Simulation summary

- Fm-3m Ag (111) on top of R-3m NaYS2 (0001), lattice match 2: r²SCAN+rVV10 shortest distance across 2.86 Å, interface dipole 1.64 eV
- P4/nmm SrHCl (001) on top of P2_1/m In6S7 (101): r²SCAN+rVV10 work of separation 0.283 J/m², shortest distance across 2.78 Å, interface dipole -0.185 eV
- P2_1/c Ba2Bi2O5 (100)/C2/c LuNbO4 (110) heterojunction: r²SCAN+rVV10 with HSE06 band edges valence offset (film less substrate) 0.744 eV, conduction offset (film less substrate) -1.73 eV
- Ba2P2O7/GaN gate stack: r2SCAN (remark: a learned potential made the glass) insulator density 3.91 g/cm³, insulator's optical permittivity 2.56
- Mo–GaSb (110) interface: r2SCAN interface energy 0.936 J/m²
- monoclinic Hf6C5 (C2/m): r2SCAN bulk modulus 209 GPa
- Im-3m Cs (111) on top of Fm-3m Ag (111): r²SCAN+rVV10 work of separation 0.852 J/m², shortest distance across 3.21 Å, contact potential -2.45 eV
- cubic NbRhSb (F-43m): r²SCAN+rVV10 magnetic moment 0.3 μB/atom
- a-SiO2/(Ac,Nb)O_x/a-HfO2 (Ac:Nb = 50:50 in the interlayer): r2SCAN (remark: a learned potential made the glass) threshold shift -0.389 V, added thickness 3.37 Å, energy per cation from its crystalline oxide -0.521 eV
- R3m InGaZnO4(11-20) on P3121 Te(10-10): r²SCAN+rVV10 with HSE06 band edges valence offset (film less substrate) -2.18 eV, conduction offset (film less substrate) 0.391 eV
- P6/mmm Li3N(10-10) on Fm-3m Li2S(111): r²SCAN+rVV10 with HSE06 band edges valence offset (film less substrate) 1.76 eV, conduction offset (film less substrate) -0.556 eV
- Im-3m Li (110) on top of C2/m TaSb2 (10-1), lattice match 3: r²SCAN+rVV10 work of separation 1.75 J/m², shortest distance across 2.58 Å, contact potential -1.64 eV
- monolayer MoSSe (Se side down) on Fe(100): r²SCAN+rVV10 unrelaxed work of separation 1.11 J/m², spacing 2.44 Å, work function of the contact 3.84 eV, change of vacuum level on adding the sheet 1.14 eV
- Fm-3m HoAs(100) on P63/mmc SrIn2P2(0001): r²SCAN+rVV10 (remark: this method failed a lab check: work of separation) work of separation 1.17 J/m²
- Fm-3m Pt (111) on top of Pm-3m LaSn3 (110), lattice match 2: r²SCAN+rVV10 work of separation 3.01 J/m², shortest distance across 2.66 Å, contact potential 2.54 eV
- F-43m CdSe(100) on Pnma CuSbS2(001): r²SCAN+rVV10 work of separation 0.468 J/m², shortest distance across 2.62 Å, interface dipole 0.636 eV